First-principles data

1. orthorhombic Ga3Al3NP5 in Pmm2: GFN1-xTB (tight binding) frequency of the lowest Γ-point optical mode (negative values denote imaginary frequencies) 62.87 1/cm
2. tetragonal Hf2SnTiO8 in I-42m: MACE-MPA-0+D3(BJ) (machine-learned potential) frequency of the lowest Γ-point optical mode (negative values denote imaginary frequencies) 75.04 1/cm
3. tetragonal RuCoAl2 in P4/mmm: DFT (LDA) frequency of the lowest Γ-point optical mode (negative values denote imaginary frequencies) 185.1 1/cm
4. tin(II) iodide, 2D form: PET-MAD-S 1.6 (machine-learned potential) frequency of the lowest Γ-point optical mode (negative values denote imaginary frequencies) 57.03 1/cm